DFT results

slab model of the monoclinic Hf0.5Zr0.5O2 (001) surface (P21/c, free-standing, 6 cation layers), planes alternating Hf and Zr, 2×1 in-plane supercell, unpassivated, 2 Sm substituting Hf plus 1 O vacancy per 53 Å² surface cell, dopants in the second cation layer from the lower-vacuum-level face of the undoped film / r2SCAN+rVV10 (remark: not checked against measurements) / avg. effective CN of Sm 6.0 / avg. bond length (Sm) 2.320 angstrom / mean Bader charge qB of samarium 2.13 e / minimum Sm–Sm separation 3.66 angstrom / shortest Sm–vacancy distance d(Sm–V_O) 1.80 angstrom / mean Δ(bond vector) far from dopants 0.07 angstrom